[r²SCAN] Ir-Al compound IrAl3 (space group P63/mmc), Na3As structure, sheared on the (01-10) plane in the [2-1-10] direction, all other stresses zero: initial shear modulus = 38 GPa
[r²SCAN] RuSi (space group Pm-3m), in shear on (112) along [11-1], other stresses relaxed: initial shear modulus = 128 GPa